rhombohedral Cd2HfSnO6 (No. 146), bismuth at the tin position, site fraction 1/4
functional: r2SCAN
substitutional energy: 3.21 eV

orthorhombic NaLaHf2O6 (No. 44), niobium at the hafnium position, site fraction 1/8
functional: PBEsol
substitutional energy: 3.03 eV

Ti2Co6B (Fm-3m), Ru substituting for Co, 1 in 24
functional: r2SCAN+rVV10
remark: doubtful: it includes the strain energy of another functional's geometry
substitutional energy: -0.12 eV

Mg2SiO4 (Cmc21), Te substituting for Mg (4-fold site), 1 in 20
functional: LDA
remark: doubtful: it includes the strain energy of another functional's geometry
substitutional energy: 8.91 eV